AlI3 adsorbed on Al-terminated θ-CuAl2(001) precovered with 1.1 iPr-amd per nm², 1.83 nm² cell, iPr-amd: N,N'-diisopropylacetamidinate by rev-vdW-DF2 (remark: the surface itself rearranges) => shortest bond from adsorbate Al to surface Al 2.58 Å, shortest bond from adsorbate I to surface Al 2.95 Å, longest Al-I bond length within the adsorbate 2.71 Å